Calculated properties

amorphous InGaZnO<sub>4</sub> quenched at 270 K/ps, Ga atom (bonded to 4 O; 3.47 Å from the defect) at an O vacancy holding one H (charge +1; as H on metal; the missing O was bonded to 1 In, 1 Ga and 2 Zn; nearest metals Ga at 1.9 Å, Zn at 2.0 Å, In at 2.1 Å, Zn at 2.6 Å and Ga at 3.5 Å) by r²SCAN (remark: not checked against measurements; a learned potential made the glass; without the cell's charged background, about 0.2 eV higher per unit of positive charge; with the core hole its sign may differ) → ΔE<sub>B</sub>(Ga 1s, initial state) with respect to the pristine-film Ga average 0.01 eV, ΔE<sub>B</sub>(Ga 1s, initial state) with respect to the same site in the defect-free cell 0.14 eV